| Crystal | Case | Method | Remark | Result |
|---|---|---|---|---|
| amorphous In-Ga oxide (In:Ga = 1:1) | O atom (bonded to 1 In and 2 Ga; 3.17 Å from the defect) at an O vacancy (charge +2; the missing O was bonded to 2 In and 1 Ga; nearest metals In at 2.1 Å, Ga at 2.5 Å, In at 2.6 Å, In at 3.2 Å and In at 3.3 Å) | LAK on r2SCAN geometries | such values missed their lab check; a learned potential made the glass; includes a lasting rearrangement of the glass | quadrupole coupling C_Q of ¹⁷O 5.32 MHz |
| a-InGaZnO₄ (low density, 5.24 g/cc) | O atom (bonded to 3 In and 1 Ga at 1.85 to 2.64 Å), defect-free, quenched sample 4 | HSE06 on r2SCAN geometries | such values missed their lab check; a learned potential made the glass; the sign means little, as η is near 1 | quadrupole coupling C_Q of ¹⁷O 3.12 MHz |
| a-InGaZnO (In:Ga:Zn = 1:2:1) | O atom (bonded to 1 In, 1 Ga and 1 Zn; 3.69 Å from the defect) at interstitial H (charge -1; as H on metal; nearest metals Zn at 1.7 Å, In at 2.0 Å, In at 2.6 Å, Zn at 3.0 Å and Ga at 3.1 Å) | HSE06 on r2SCAN geometries | such values missed their lab check; a learned potential made the glass; usually not the lowest form at this charge | quadrupole coupling C_Q of ¹⁷O 4.92 MHz |
| a-InGaZnO (In:Ga:Zn = 3:1:1) | O atom (bonded to 2 In and 1 Ga; 3.35 Å from the defect) at an O vacancy (charge +2; the missing O was bonded to 3 In; nearest metals In at 2.1 Å, In at 2.2 Å, In at 2.3 Å, In at 3.2 Å and In at 3.3 Å) | HSE06 on r2SCAN geometries | such values missed their lab check; a learned potential made the glass; the sign means little, as η is near 1 | quadrupole coupling C_Q of ¹⁷O 2.69 MHz |
| a-InGaZnO (In:Ga:Zn = 2:1:1) | O atom (bonded to 1 In, 2 Ga and 1 Zn; 2.80 Å from the defect) at an O vacancy (charge +2; the missing O was bonded to 2 In and 1 Ga; nearest metals In at 2.2 Å, Ga at 2.7 Å, Zn at 2.7 Å, In at 2.7 Å and Zn at 3.0 Å) | r²SCAN | such values missed their lab check; a learned potential made the glass | quadrupole coupling C_Q of ¹⁷O 2.99 MHz; field-gradient asymmetry η 0.71 |
| amorphous In-Ga-Zn oxide (In:Ga:Zn = 5:1:6) | O atom (bonded to 2 In, 1 Ga and 1 Zn; 2.48 Å from the defect) at interstitial H (charge +1; as a hydroxyl; nearest metals Zn at 2.2 Å, Zn at 2.5 Å, In at 2.6 Å, In at 2.7 Å and Ga at 2.9 Å) | r²SCAN | such values missed their lab check; a learned potential made the glass | quadrupole coupling C_Q of ¹⁷O -3.00 MHz; field-gradient asymmetry η 0.68 |
| amorphous Ga2O3 | O atom (bonded to 3 Ga; 2.82 Å from the defect) at an O vacancy holding one H (charge -1; as H on metal; the missing O was bonded to 4 Ga; nearest metals Ga at 1.2 Å, Ga at 1.5 Å, Ga at 3.2 Å, Ga at 3.4 Å and Ga at 3.4 Å) | HSE06 on r2SCAN geometries | such values missed their lab check; a learned potential made the glass; metals trap two of the electrons, and in HSE06 such forms are almost never as stable as charge +1 | quadrupole coupling C_Q of ¹⁷O 5.89 MHz |
| amorphous In-Ga-Zn oxide (In:Ga:Zn = 1:4:1) | O atom (bonded to 1 In and 2 Ga at 1.82 to 2.11 Å), defect-free, quenched sample 2 | r²SCAN | such values missed their lab check; a learned potential made the glass | quadrupole coupling C_Q of ¹⁷O 3.47 MHz; field-gradient asymmetry η 0.60 |
| Ga-Zn-O in the amorphous phase (Ga:Zn at. ratio 1:2) | O atom (bonded to 1 Ga and 2 Zn; 1.97 Å from the defect) at interstitial H (charge +1; as a hydroxyl; nearest metals Zn at 2.3 Å, Zn at 2.4 Å, Ga at 2.5 Å, Zn at 2.5 Å and Zn at 2.6 Å) | HSE06 on r2SCAN geometries | such values missed their lab check; a learned potential made the glass | quadrupole coupling C_Q of ¹⁷O 4.96 MHz |
| In-Ga-O in the amorphous phase (In:Ga at. ratio 3:1) | O atom (bonded to 4 In; 3.49 Å from the defect) at interstitial H (charge -1; as a hydroxyl; nearest metals In at 2.6 Å, In at 2.6 Å, In at 3.2 Å, Ga at 3.2 Å and In at 3.3 Å) | HSE06 on r2SCAN geometries | such values missed their lab check; a learned potential made the glass; it may ionize in a larger cell; metals trap two of the electrons, and in HSE06 such forms are almost never as stable as charge +1 | quadrupole coupling C_Q of ¹⁷O -1.75 MHz |
| a-InGaZnO (In:Ga:Zn = 1:3:2) | O atom (bonded to 2 Ga and 1 Zn; 2.90 Å from the defect) at interstitial H (charge +1; as a hydroxyl; nearest metals Ga at 2.3 Å, Zn at 2.4 Å, Ga at 3.3 Å, Zn at 3.3 Å and Zn at 3.4 Å) | LAK on r2SCAN geometries | such values missed their lab check; a learned potential made the glass | quadrupole coupling C_Q of ¹⁷O 5.82 MHz |
| Ga-Zn-O in the amorphous phase (Ga:Zn at. ratio 2:1) | O atom (bonded to 2 Ga and 1 Zn; 3.89 Å from the defect) at interstitial H (charge -1; as a hydroxyl; nearest metals Zn at 2.6 Å, Zn at 2.6 Å, Zn at 2.6 Å, Zn at 2.7 Å and Zn at 2.7 Å) | LAK on r2SCAN geometries | such values missed their lab check; a learned potential made the glass; metals trap two of the electrons, and in HSE06 such forms are almost never as stable as charge +1; includes a lasting rearrangement of the glass | quadrupole coupling C_Q of ¹⁷O -4.57 MHz |
| amorphous In-Zn oxide (In:Zn = 1:1) | O atom (bonded to 3 Zn; 3.62 Å from the defect) at an O vacancy holding one H (charge +1; as H on metal; the missing O was bonded to 2 In and 1 Zn; nearest metals Zn at 1.9 Å, In at 1.9 Å, In at 2.1 Å, Zn at 3.4 Å and Zn at 3.5 Å) | LAK on r2SCAN geometries | such values missed their lab check; a learned potential made the glass | quadrupole coupling C_Q of ¹⁷O 4.17 MHz |
| a-InGaZnO (In:Ga:Zn = 1:3:6) | O atom (bonded to 1 In, 1 Ga and 1 Zn; 3.46 Å from the defect) at an O vacancy holding two H (charge 0; as two H on metals; the missing O was bonded to 1 In, 1 Ga and 1 Zn; nearest metals Ga at 2.2 Å, Zn at 2.2 Å, In at 2.3 Å, Zn at 3.3 Å and Zn at 3.5 Å) | r²SCAN | such values missed their lab check; a learned potential made the glass | quadrupole coupling C_Q of ¹⁷O 5.35 MHz; field-gradient asymmetry η 0.42 |
| a-InGaZnO (In:Ga:Zn = 1:1:2) | O atom (bonded to 1 In and 3 Zn at 1.95 to 2.12 Å), defect-free, quenched sample 3 | HSE06 on r2SCAN geometries | such values missed their lab check; a learned potential made the glass | quadrupole coupling C_Q of ¹⁷O 1.25 MHz |
| a-InGaZnO (In:Ga:Zn = 4:2:3) | O atom (bonded to 4 In; to 3 In and 1 Zn without the defect; 3.96 Å from the defect) at an O vacancy holding two H (charge +2; as one H on metal and a hydroxyl; the missing O was bonded to 2 In and 2 Ga; nearest metals Ga at 1.8 Å, Ga at 2.2 Å, In at 2.4 Å, In at 2.5 Å and Zn at 3.5 Å) | HSE06 on r2SCAN geometries | such values missed their lab check; a learned potential made the glass | quadrupole coupling C_Q of ¹⁷O -2.45 MHz |